Computed values

Compound & Space group & Case & Method & Remark & Result \\
\hline
Pr-doped tetragonal (P42/nmc) ZrO2 with Pr on 18.8% of cation sites and compensating vacancies on 4.69% of O sites & - & σ = 0, single SQS configuration, Zr26Pr6O61 & GGA-PBEsol & not checked against measurements; the tetragonal cell is distorted, and is tetragonal only on average; nearer to cubic than to tetragonal & smallest pseudocubic lattice constant 5.170 Å; intermediate pseudocubic lattice parameter 5.178 Å; longest pseudocubic lattice parameter 5.190 Å \\
CH3O adsorbed on Ir(111) precovered with 7.8 CO per nm² & - & 1.03 nm² cell & r2SCAN+rVV10//rev-vdW-DF2 & the same calculation in rev-vdW-DF2 missed its lab check on clean surfaces; the layer rearranges into a higher form than its reference, and a lower one may exist & E_f [CH4(g)/H2O(g)/H2(g) reference] 1.31 eV; ΔΔE_ads vs. clean surface (positive = weaker binding) 0.22 eV \\
β-Si3N4(0001) at surface densities of 6.0 F nm⁻² and 6.0 NH nm⁻² & - & etch step (*N)2SiF2 + HCl(g) → (*N)SiClF2 + *NH (HCl breaking the Si-N back bond; once the site has reacted with 1 HF; the site also has a dative bond to *NH2), 1.50 nm² slab model & HSE06-D3(BJ)//r2SCAN+rVV10 with a ωB97M-V cluster correction & r2SCAN+rVV10 missed its lab check on barriers; other bonds change too & backward activation energy Ea,b 3.00 eV \\
a-Ga-Zn-O (cation ratio Ga:Zn = 1:1) & - & interstitial H (charge -1; with two electrons trapped on metals) & r²SCAN & not checked against measurements; a learned potential made the glass; with the core hole its sign may differ; some sites may ionize in a larger cell; most sites include a lasting rearrangement of the glass & initial-state O 1s ΔBE scatter (1σ) among 33 sites, each averaged over O within 4 Å of the defect excluding hydroxyl O, relative to the same atoms without the defect 0.10 eV \\
amorphous In-Ga-Zn oxide (In:Ga:Zn = 1:4:1) & - & In atom (with a share of the trapped electrons; neighbours O at 2.11, 2.17, 2.24, 2.46 and 2.46 Å; nearest metal Ga at 2.56 Å; 2.75 Å from the defect) at interstitial H (charge -1; as a hydroxyl; nearest metals In at 2.4 Å, Ga at 2.5 Å, Ga at 2.7 Å, In at 2.8 Å and In at 2.8 Å) & HSE06 on r2SCAN geometries & such values missed their lab check, which had only other elements; a learned potential made the glass; metals trap two of the electrons, and in HSE06 such forms are almost never as stable as charge +1; includes a lasting rearrangement of the glass & ¹¹⁵In quadrupolar coupling constant C_Q -334 MHz; EFG tensor asymmetry 0.53 \\
reaction SiCl* + H* → HCl* + Si* on Si/Ti-terminated Ti5Si3(0001) & - & - & optB88-vdW//rev-vdW-DF2 & not checked against measurements; the program warned about an electronic state & reaction energy relative to isolated adsorbed species, without coadsorbate interactions 2.22 eV \\
antipolar orthorhombic (Pbca) HfO2 with Y on 6.25% of the cation sites and compensating vacancies on 1.56% of the O sites & - & clamped to the polar phase's (111) plane at -1% biaxial strain, in its own lowest orientation, one quasi-random Hf30Y2O63 cell & r²SCAN & not checked against measurements & smallest pseudocubic lattice constant 5.030 Å; intermediate pseudocubic lattice parameter 5.068 Å; longest pseudocubic lattice parameter 5.219 Å \\
W vacancy near the amorphous HfO2/monolayer WSe2 interface & - & 3.2 Å deep in single-layer WSe2 (interface 2), Se-coordinated site, CN = 6 & r2SCAN+rVV10 & one site in one model; the carrier is trapped on other atoms nearby; not converged with the cell's size; a broken-symmetry spin state; the same calculation in HSE06 missed its lab check & defect effective U parameter centered on charge state -2 0.33 eV; defect effective U parameter centered on charge state -3 0.25 eV \\
a-In-Zn-O (cation ratio In:Zn = 5:1) & - & O atom (bonded to 4 In; 3.32 Å from the defect) at interstitial H (charge +1; as a hydroxyl; nearest metals In at 2.5 Å, In at 2.6 Å, In at 2.7 Å, In at 2.8 Å and In at 3.2 Å) & LAK on r2SCAN geometries & such values missed their lab check; a learned potential made the glass & ¹⁷O quadrupolar coupling constant C_Q 1.37 MHz \\
CF4 adsorbed on bare In0.5Ga0.5As(110) & - & coverage 0.69 per nm², intact & r2SCAN+rVV10 & the alloy is an ordered stand-in & sum of the net atomic Bader charges over the adsorbate -0.04 e; change in vacuum level on adsorption -0.11 eV \\
an extra Rh atom in phosphosilicate glass with one P to eight Si & - & mean over cells' lowest sites & PBEsol on r2SCAN geometries & not checked against measurements; the glass is a bond-switching model & transition level ε(+/2+) measured from the VBM 0.99 eV; transition level ε(0/+) measured from the VBM 2.05 eV; transition level ε(-/0) measured from the VBM 3.25 eV \\
Si(111), with one OH on each top Si atom & - & band of the O-H stretch of OH bonded to Si (8 modes per cell) at the reacting site before the step O-H* + HfCl4 → O-HfCl3* + HCl, 1.2 nm² cell & rev-vdW-DF2 & an idealized termination & ⟨d⟩ of the stretching bonds 0.976 Å \\
clean Ge(100)-p(2×2) with buckled dimers & - & Al atom (in CH3Al; bonded to C, and to 3 Ge of the surface) of the adsorbed product of the step AlMe2* → AlMe* + Me* (earlier: AlMe3 monomer dissociates at its bond to Me), surface concentration Γ = 0.78 nm⁻² & HSE06 ΔSCF on r2SCAN+rVV10 geometries & its lab check passed, but had no case like this; its calibration, in a metal, may not carry over; the product may have lower forms & Al 2p3/2 core ionization energy (relative to the vacuum level of the surface with no adsorbate, calibrated using one experimental peak) 77.83 eV \\
α-alumina & No. 167 & substitutional Si on the Al site next to substitutional Zn on the Al site, charge -1, spin 1/2, about C1 symmetry, nucleus: Zn with 6 O at 1.92 to 2.20 Å, part of the defect, 3.48 Å from the atom with the most spin & r2SCAN on HSE06 geometries & this charge is never the stable one & ⁶⁷Zn quadrupolar coupling constant CQ 17.4 MHz; Voronoi spin population of the atom 0.004 electrons \\
an N vacancy with added F near the interface of Si3N4 on the polar faces of GaN & - & 6.0 Å into the GaN from interface 2, the N face, (000-1), of GaN against Si3N4 & HISS & one site in one model; shallow levels aren't counted & equilibrium charge state with EF = E_VBM of GaN 2 e; stable charge state at the CBM of GaN 0.00 e \\
N on O's site near the interface of amorphous HfO2 on amorphous InGaZn4O7 & - & 0.5 Å into the amorphous InGaZn4O7 from interface 1 & TASK & one site in one model; a metastable level in HSE06; the glass itself may hold the carrier; the defect moves or rebonds away from this site; its depth differs with its charge; the same calculation in HSE06 missed its lab check & (+5/+4) charge transition level above the a-InGaZn4O7 VBM 0.51 eV; (+3/+2) charge transition level above the a-InGaZn4O7 VBM 1.66 eV \\
B-O bond breaking by aqueous H3PO4 etchant in a B(OH)2-OSi(OH)3 cluster model of BSG (borosilicate glass) & - & explicit solvation by 6 further H2O, 1 mol dm⁻³ etchant, by an associative mechanism & LC-ωPBE-D3(BJ)/SMD//B3LYP-D4 & this method missed its lab check & Δ‡G at 25 °C (greatest increase from the reactants or any preceding local minimum) 58.7 kJ/mol; log10 of the pseudo-first-order Eyring rate constant per bond in s⁻¹ at 25 °C and 1 mol/L etchant 2.5 \\
an O vacancy with added H near the interface of monoclinic HfO2(001) on amorphous SiO2 & - & 1.5 Å into the monoclinic HfO2 from interface 1 & r²SCAN & one site in one model; a metastable level in HSE06; the passivant doesn't stay bonded at the defect; the defect moves or rebonds away from this site; its depth differs with its charge; the same calculation in HSE06 missed its lab check & E(+3/+2) − Ev, m-HfO2 3.10 eV; E(+2/+1) − Ev, m-HfO2 1.50 eV \\
AlAs (F-43m) with 6.25% of the As atoms replaced by Ge (1.4×10²¹ cm⁻³) & - & regularly spaced neutral dopants, constrained to the pristine r2SCAN cell, no SO coupling & r²SCAN & not checked against measurements & hole Fermi energy measured down from the top of the valence band 0.176 eV; εc − εF 1.780 eV \\
4H-silicon carbide & - & substitutional Li on the C site, 4H crystal with 1E20 cm-3 defects of charge +1, Li shifted off the k-type C site as in a vacancy-interstitial complex, carrier-phonon scattering omitted, orientation-averaged & PBEsol (partly with r2SCAN force constants) + T-matrix and Boltzmann transport & the same calculation in r2SCAN missed its lab check on dopants that give free carriers; the defect's scattering is probably a little low; from a small supercell, whose images affect the defect strongly; sensitive to a small gap between the defect's levels & κL at 200 K 193 W/(m·K); κL at 400 K 97.4 W/(m·K); κL at 600 K 70.3 W/(m·K) \\
amorphous In-Ga-Zn-O (In:Ga:Zn = 2:1:2) & - & O atom (bonded to 2 In and 2 Zn; 3.15 Å from the defect) at an O vacancy (charge +2; the missing O was bonded to 3 In; nearest metals In at 2.3 Å, In at 2.4 Å, In at 2.5 Å, Zn at 3.2 Å and In at 3.4 Å) & HSE06 on r2SCAN geometries & such values missed their lab check; a learned potential made the glass; includes a lasting rearrangement of the glass & ¹⁷O quadrupolar coupling constant C_Q 2.28 MHz \\
amorphous In-Ga-Zn-O (In:Ga:Zn = 10:1:1) & - & In atom (bonded to 5 O and 1 H; to 6 O without the defect; 2.32 Å from the defect) at an O vacancy holding one H (charge +1; as H on metal; the missing O was bonded to 2 In and 1 Ga; nearest metals Ga at 2.0 Å, In at 2.3 Å, In at 2.7 Å, Zn at 3.7 Å and Ga at 3.8 Å) & r²SCAN & such values missed their lab check, which had only other elements; a learned potential made the glass & ¹¹⁵In quadrupolar coupling constant C_Q 339 MHz; EFG tensor asymmetry 0.21 \\
the aqueous cleavage of the Si-N bond of Si(NHSiH3)(NH2)2-NHSiH3 (a cluster model of silicon nitride) by HF with HCl & - & 3 further explicit waters, etchant at 1 mol/L, its parts already together, associative path & ωB97M-V/SMD//B3LYP-D4 & this method missed its lab check; the change with temperature is unreliable; probably overstates the barrier, as another protonated group would leave first; ωB97M-V's Si-N barriers are far below those from measured etch rates & Δ‡G at 80 °C (greatest increase from the reactants or any preceding local minimum) 59.3 kJ/mol; per-bond log10 TST rate (rate in s⁻¹) for 1 M preassociated etchant at T = 80 °C 4.1 \\
hydroxylated β-Ga2O3(010) with 5.8 terminal and 5.8 bridging OH/nm² & - & reaction O-SnI3* + H2O → O-SnI2(OH)* + HI (co-reactant's ligand exchange; following O-H* + SnI4 → O-SnI3* + HI; the grafted Sn is bonded to one O and two OH of the surface), lateral cell area of 1.37 nm² & rev-vdW-DF2//r2SCAN+rVV10 & r2SCAN+rVV10 missed its lab check on barriers; a higher saddle may lie on the way; the barrier may be largely the molecule's release from another site; the saddle covers only part of the step & forward reaction barrier from the adsorbed state 1.30 eV; TS energy vs. separated reactants 0.49 eV; Ea,overall incl. desorption (largest energy increase from any state to a later one) 1.45 eV \\